Simulation summary

monoclinic Al3 Ga1 Te10 (#8)
functional: TM
remark: doubtful: it includes the strain energy of another functional's geometry
energy relative to the composition-weighted average of Ga2Te5 and Al2Te5 in their Cmc21 forms: -0.186 meV/atom

orthorhombic Al1 Ga1 Te5 (#36)
functional: r2SCAN+rVV10
energy relative to the composition-weighted average of Ga2Te5 and Al2Te5 in their Cmc21 forms: 0.093 meV/atom